DFT results

1. GeSi5Sn6 in Cm, #8: HSE06 computed band gap E_g 0.84 eV
2. Ag2Ca3Ga in P4/mmm, #123: AM05 average volume per atom 23.9 Å³ per atom
3. O6PSbSr in P312, #149: SevenNet-0 (machine-learned potential) incompressibility 106 GPa
4. HfMgPtRh in I-4m2, #119: LDA (VWN) computed band gap E_g 0.00 eV